Q: What does DFT (PBEsol) give for the Lu-Mn-Ni-Sn compound Lu₂Mn₃NiSn₄ (C222, no. 21)?
A: The density of states within about 0.2 eV of the Fermi level is 0.894 states/eV per atom, the spin polarisation near the Fermi level is -21.71 % and the largest spin moment on one atom is 2.930 μB.